Na2Li2HfO4 (space group P-1, triclinic) by HSE12 -> computed band gap 5.37 eV
Ir4Bi3AsS4 (space group R3, rhombohedral) by DFT-HSE06 -> bulk modulus K 151 GPa
W2SeTe3, Cl substituting for Te (site 1 of 3) in a sheet, 1 in 18 by DFT-PBEsol (remark: doubtful) -> work function Φ 3.41 eV
NbCu2, slab model of the (110) surface, about 10 Å thick ({100} on the underlying cubic axes), with Co for the outermost Cu by DFT-r2SCAN -> work function Φ 4.39 eV
Ga4AlN3P2 (space group C2), (100) surface, 11.5 Å film by PBEsol+D3 (remark: doubtful: it includes the strain energy of another functional's geometry) -> surface energy 2.25 J m-2
FePd2Pt2 (space group Cm, monoclinic) by DFT-r2SCAN -> density 14.91 g/cm³, mean NN distance 2.719 Å, unit cell dimension a 8.669 Å, b-axis length 3.898 Å, c-axis length 6.132 Å, lattice parameter β (conventional cell) 134.9 deg
Nb2CP (space group P63/mmc, hexagonal) by rev-vdW-DF2 -> electronic density of states near the Fermi level (within about 0.4 eV) 0.342 states/eV per atom
Nb6SeS3 (space group Amm2, orthorhombic) by r2SCAN+D3(BJ) -> electronic density of states near the Fermi level (within about 0.4 eV) 0.520 states/eV per atom, enthalpy of mixing ΔH_mix from the I4/mmm end members Nb3Se2 and Nb3S2 4.446 meV per atom